| Compound | Symmetry | System | Method | Result |
|---|---|---|---|---|
| Hf6BGe2 | P31m | Sc substituting for Hf (14-fold site), 1 in 18 | PET-OMat-S (machine-learned potential) | substitution energy E_sub 0.18 eV |
| orthorhombic TiNb2Ru6Al3 | Immm, #71 | (001) slab, d_slab = 19.4 Å | DFT (r2SCAN) | mean nearest-neighbour distance 2.609 Å; distance between the top and bottom atomic planes of the slab 17.37 Å; shortest nearest-neighbor distance 2.535 Å |
| monoclinic Zr3TiO8 | Cm, #8 | - | DFT (PBEsol) | average volume per atom 14.0 Å³ per atom |
| tetragonal Rb4SSe | P4/mmm, #123 | - | DFT (r2SCAN) | unit-cell parameter a 5.589 Å; cell length c 7.920 Å |